Simulation summary

crystal; space group; case; functional; remark; result
cubic Co4Al3Fe; Im-3m; -; PET-OMat-S (machine-learned potential); -; incompressibility 176 GPa
Al2SeS; R3m; sheet, 1 layer; HSE06@PBE; doubtful; ionisation energy 6.5 eV
cubic SiGe2N4; Fd-3m; -; DFT (PBEsol); -; "highest Γ-point phonon frequency of the simulation cell 856.2 cm-1; mixing energy relative to Ge3N4 and Si3N4 in the Fd-3m structure 83.17 meV per atom"
BaRh2AsP; I4mm; -; PW91; -; average DOS within approximately ±0.2 eV of the Fermi level 0.635 states/eV per atom